single Cl-for-O substitution in an amorphous oxide with cation composition In:Ga:Zn = 2:1:2, where the host O had bonds of 1.80 Å to Ga, 1.96 Å to Zn and 2.10 Å to In; r2SCAN (remark: a learned potential made the glass; not checked against measurements; one site in one model); reaction energy of filling the O vacancy (negative if favourable) (from ½Cl2, charge 0 when empty and +1 when filled, Fermi level at the conduction band minimum): -1.85 eV; reaction energy of filling the O vacancy (negative if favourable) (from ½Cl2, charge +2 when empty and +1 when filled, Fermi level at the conduction band minimum): -1.79 eV
F on O's site in amorphous In-Ga-Zn oxide (In:Ga:Zn = 2:3:1), at an O site originally bonded to Ga at 1.86 Å, Zn at 2.05 Å, In at 2.10 Å, In at 2.30 Å; HISS (remark: a learned potential made the glass; not checked against measurements; one site in one model); reaction energy of filling the O vacancy (negative if favourable) (from ½F2, charge 0 when empty and +1 when filled, Fermi level at the conduction band minimum): -4.14 eV; reaction energy of filling the O vacancy (negative if favourable) (from ½F2, charge +2 when empty and +1 when filled, Fermi level at the conduction band minimum): -4.06 eV
F_O defect in a-Ga-Zn-O (Ga/Zn = 5/1), 3-fold O site, pre-defect distances 1.81/1.84 Å to Ga and 2.08 Å to Zn; HSE06 (relaxed in HSE06) (remark: a learned potential made the glass; not checked against measurements; one site in one model); reaction energy of filling the O vacancy (negative if favourable) (from ½F2, charge 0 when empty and +1 when filled, Fermi level at the conduction band minimum): -3.19 eV; reaction energy of filling the O vacancy (negative if favourable) (from ½F2, charge +2 when empty and +1 when filled, Fermi level at the conduction band minimum): -4.61 eV
N on O's site in amorphous In-Ga oxide (In:Ga = 1:2), at an O site originally bonded to Ga at 1.88 Å, Ga at 1.94 Å, Ga at 2.03 Å, Ga at 2.07 Å; HISS (remark: a learned potential made the glass; not checked against measurements, and a related check on crystals missed; one site in one model); reaction energy of filling the O vacancy (negative if favourable) (from ½N2, charge 0 when empty and -1 when filled, Fermi level at the conduction band minimum): -0.32 eV; reaction energy of filling the O vacancy (negative if favourable) (from ½N2, charge +2 when empty and -1 when filled, Fermi level at the conduction band minimum): -1.14 eV
N on O's site in amorphous Ga2O3, at an O site originally bonded to Ga at 1.81 Å, Ga at 1.87 Å, Ga at 1.92 Å; DD-PBE0 (remark: a learned potential made the glass; not checked against measurements, and a related check on crystals missed; one site in one model); reaction energy of filling the O vacancy (negative if favourable) (from ½N2, charge 0 when empty and -1 when filled, Fermi level at the conduction band minimum): -1.60 eV; reaction energy of filling the O vacancy (negative if favourable) (from ½N2, charge +2 when empty and -1 when filled, Fermi level at the conduction band minimum): -3.75 eV
Cl occupying the oxygen site in a-InGaZnO4 cooled from the melt at 3 K/ps, O site coordinated by one Ga (1.85 Å), one Zn (1.96 Å) and two In (2.16, 2.38 Å) in the pristine host; HSE06 (remark: a learned potential made the glass; not checked against measurements; one site in one model); reaction energy of filling the O vacancy (negative if favourable) (from ½Cl2, charge 0 when empty and +1 when filled, Fermi level at the conduction band minimum): -0.58 eV; reaction energy of filling the O vacancy (negative if favourable) (from ½Cl2, charge +2 when empty and +1 when filled, Fermi level at the conduction band minimum): -2.22 eV
N_O defect in a-In-Ga-O (In/Ga = 1/5), at the oxygen site whose three bonds to gallium measured 1.84, 1.84 and 1.92 Å before defect formation; HSE06 (relaxed in HSE06) (remark: a learned potential made the glass; not checked against measurements, and a related check on crystals missed; one site in one model); reaction energy of filling the O vacancy (negative if favourable) (from ½N2, charge 0 when empty and -1 when filled, Fermi level at the conduction band minimum): -1.09 eV; reaction energy of filling the O vacancy (negative if favourable) (from ½N2, charge +2 when empty and -1 when filled, Fermi level at the conduction band minimum): -2.85 eV
F_O defect in a-Ga-Zn-O (Ga/Zn = 2/1), at the oxygen site whose three bonds to gallium measured 1.85, 1.90 and 1.90 Å before defect formation; HSE06 (relaxed in HSE06) (remark: a learned potential made the glass; not checked against measurements; one site in one model); reaction energy of filling the O vacancy (negative if favourable) (from ½F2, charge 0 when empty and +1 when filled, Fermi level at the conduction band minimum): -3.19 eV; reaction energy of filling the O vacancy (negative if favourable) (from ½F2, charge +2 when empty and +1 when filled, Fermi level at the conduction band minimum): -4.75 eV
single Cl-for-O substitution in an amorphous oxide with cation composition In:Ga:Zn = 2:1:1, where the host O had bonds of 1.84 Å to Ga, 1.86 Å to Zn and 2.14 Å to In; r2SCAN (remark: a learned potential made the glass; not checked against measurements; one site in one model; includes a lasting rearrangement of the glass); reaction energy of filling the O vacancy (negative if favourable) (from ½Cl2, charge 0 when empty and +1 when filled, Fermi level at the conduction band minimum): -2.73 eV; reaction energy of filling the O vacancy (negative if favourable) (from ½Cl2, charge +2 when empty and +1 when filled, Fermi level at the conduction band minimum): -1.82 eV
N on O's site in amorphous In-Zn oxide (In:Zn = 1:2), at an O site originally bonded to Zn at 2.02 Å, Zn at 2.04 Å, In at 2.09 Å, In at 2.16 Å; DD-PBE0 (remark: a learned potential made the glass; not checked against measurements, and a related check on crystals missed; one site in one model); reaction energy of filling the O vacancy (negative if favourable) (from ½N2, charge 0 when empty and -1 when filled, Fermi level at the conduction band minimum): 0.94 eV; reaction energy of filling the O vacancy (negative if favourable) (from ½N2, charge +2 when empty and -1 when filled, Fermi level at the conduction band minimum): 0.88 eV
F_O defect in a-In-Zn-O (In/Zn = 5/1), at the oxygen site whose three bonds to indium measured 2.06, 2.13 and 2.24 Å before defect formation; HSE06 (remark: a learned potential made the glass; not checked against measurements; one site in one model); reaction energy of filling the O vacancy (negative if favourable) (from ½F2, charge 0 when empty and +1 when filled, Fermi level at the conduction band minimum): -4.89 eV
single N-for-O substitution in an amorphous oxide with cation composition In:Ga:Zn = 3:2:1, at the oxygen site whose three bonds to indium measured 2.08, 2.13 and 2.27 Å before defect formation; HSE06 (remark: a learned potential made the glass; not checked against measurements, and a related check on crystals missed; one site in one model); reaction energy of filling the O vacancy (negative if favourable) (from ½N2, charge 0 when empty and -1 when filled, Fermi level at the conduction band minimum): 0.72 eV; reaction energy of filling the O vacancy (negative if favourable) (from ½N2, charge +2 when empty and -1 when filled, Fermi level at the conduction band minimum): 0.13 eV
Cl_O defect in a-In-Zn-O (In/Zn = 2/1), at an O site with original In–O bond lengths of 2.13, 2.17, 2.18 and 2.24 Å; DD-PBE0 (remark: a learned potential made the glass; not checked against measurements; one site in one model); reaction energy of filling the O vacancy (negative if favourable) (from ½Cl2, charge +2 when empty and +1 when filled, Fermi level at the conduction band minimum): -0.60 eV
single F-for-O substitution in an amorphous oxide with cation composition In:Ga:Zn = 4:2:3, O site, original bond lengths 1.85 Å (Ga), 2.09 Å (In), 2.14 Å (In); HISS (remark: a learned potential made the glass; not checked against measurements; one site in one model); reaction energy of filling the O vacancy (negative if favourable) (from ½F2, charge 0 when empty and +1 when filled, Fermi level at the conduction band minimum): -4.63 eV; reaction energy of filling the O vacancy (negative if favourable) (from ½F2, charge +2 when empty and +1 when filled, Fermi level at the conduction band minimum): -5.29 eV
F on O's site in amorphous Ga-Zn oxide (Ga:Zn = 1:1), at an O site originally bonded to Ga at 1.91 Å, Zn at 1.98 Å, Zn at 2.00 Å, Zn at 2.02 Å; HSE06 (remark: a learned potential made the glass; not checked against measurements; one site in one model); reaction energy of filling the O vacancy (negative if favourable) (from ½F2, charge 0 when empty and +1 when filled, Fermi level at the conduction band minimum): -4.71 eV; reaction energy of filling the O vacancy (negative if favourable) (from ½F2, charge +2 when empty and +1 when filled, Fermi level at the conduction band minimum): -4.04 eV
single F-for-O substitution in an amorphous oxide with cation composition In:Ga:Zn = 1:3:6, O site with d(O–Ga) = 1.83 Å and d(O–Zn) = 1.94, 1.94, 2.40 Å in the defect-free cell; r2SCAN (remark: a learned potential made the glass; not checked against measurements; one site in one model); reaction energy of filling the O vacancy (negative if favourable) (from ½F2, charge 0 when empty and +1 when filled, Fermi level at the conduction band minimum): -4.39 eV; reaction energy of filling the O vacancy (negative if favourable) (from ½F2, charge +2 when empty and +1 when filled, Fermi level at the conduction band minimum): -4.48 eV
F_O in a-In2O3, at an O site with original In–O bond lengths of 2.12, 2.15, 2.17 and 2.47 Å; DD-PBE0 (remark: a learned potential made the glass; not checked against measurements; one site in one model); reaction energy of filling the O vacancy (negative if favourable) (from ½F2, charge 0 when empty and +1 when filled, Fermi level at the conduction band minimum): -4.43 eV; reaction energy of filling the O vacancy (negative if favourable) (from ½F2, charge +2 when empty and +1 when filled, Fermi level at the conduction band minimum): -4.19 eV
single Cl-for-O substitution in an amorphous oxide with cation composition In:Ga:Zn = 5:1:6, at an O site with original Zn–O bond lengths of 1.91, 1.93, 1.94 and 1.98 Å; HISS (remark: a learned potential made the glass; not checked against measurements; one site in one model); reaction energy of filling the O vacancy (negative if favourable) (from ½Cl2, charge 0 when empty and +1 when filled, Fermi level at the conduction band minimum): -1.71 eV; reaction energy of filling the O vacancy (negative if favourable) (from ½Cl2, charge +2 when empty and +1 when filled, Fermi level at the conduction band minimum): -2.75 eV
single F-for-O substitution in an amorphous oxide with cation composition In:Ga:Zn = 3:1:2, O site with d(O–Ga) = 1.95 Å and d(O–In) = 2.08, 2.19, 2.27 Å in the defect-free cell; HISS (remark: a learned potential made the glass; not checked against measurements; one site in one model); reaction energy of filling the O vacancy (negative if favourable) (from ½F2, charge 0 when empty and +1 when filled, Fermi level at the conduction band minimum): -3.29 eV; reaction energy of filling the O vacancy (negative if favourable) (from ½F2, charge +2 when empty and +1 when filled, Fermi level at the conduction band minimum): -5.44 eV
Cl_O defect in a-In-Ga-O (In/Ga = 1/1), at the oxygen site whose three bonds to gallium measured 1.85, 1.88 and 2.04 Å before defect formation; HISS (remark: a learned potential made the glass; not checked against measurements; one site in one model); reaction energy of filling the O vacancy (negative if favourable) (from ½Cl2, charge 0 when empty and +1 when filled, Fermi level at the conduction band minimum): -1.80 eV; reaction energy of filling the O vacancy (negative if favourable) (from ½Cl2, charge +2 when empty and +1 when filled, Fermi level at the conduction band minimum): -2.28 eV
single F-for-O substitution in an amorphous oxide with cation composition In:Ga:Zn = 5:1:3, O site, original bond lengths 1.99 Å (Zn), 2.05 Å (In), 2.09 Å (In); DD-PBE0 (remark: a learned potential made the glass; not checked against measurements; one site in one model); reaction energy of filling the O vacancy (negative if favourable) (from ½F2, charge 0 when empty and +1 when filled, Fermi level at the conduction band minimum): -4.12 eV; reaction energy of filling the O vacancy (negative if favourable) (from ½F2, charge +2 when empty and +1 when filled, Fermi level at the conduction band minimum): -4.80 eV
single F-for-O substitution in an amorphous oxide with cation composition In:Ga:Zn = 1:1:2, O site, original bond lengths Ga–O 1.92 Å, Zn–O 1.94 and 2.03 Å, In–O 2.20 Å; HISS (remark: a learned potential made the glass; not checked against measurements; one site in one model); reaction energy of filling the O vacancy (negative if favourable) (from ½F2, charge 0 when empty and +1 when filled, Fermi level at the conduction band minimum): -4.64 eV; reaction energy of filling the O vacancy (negative if favourable) (from ½F2, charge +2 when empty and +1 when filled, Fermi level at the conduction band minimum): -5.14 eV
single Cl-for-O substitution in an amorphous oxide with cation composition In:Ga:Zn = 1:1:4, in place of an O atom that was bonded to two Zn (1.97, 1.97 Å) and two In (2.08, 2.48 Å); r2SCAN (remark: a learned potential made the glass; not checked against measurements; one site in one model; includes a lasting rearrangement of the glass); reaction energy of filling the O vacancy (negative if favourable) (from ½Cl2, charge 0 when empty and +1 when filled, Fermi level at the conduction band minimum): -2.40 eV; reaction energy of filling the O vacancy (negative if favourable) (from ½Cl2, charge +2 when empty and +1 when filled, Fermi level at the conduction band minimum): -2.16 eV
F_O defect in a-In-Ga-O (In/Ga = 2/1), mean of 3 sites, coordination of the replaced O: 2 In + 2 Ga; HSE06 (remark: a learned potential made the glass; not checked against measurements; the sites that gave a value needn't be typical); reaction energy of filling the O vacancy (negative if favourable) (from ½F2, charge 0 when empty and +1 when filled, Fermi level at the conduction band minimum): -4.56 eV